## BiMnO4 (I41md)
r2SCAN+U results
Js: 0.62 T
spin polarization ratio at the Fermi level: 67 %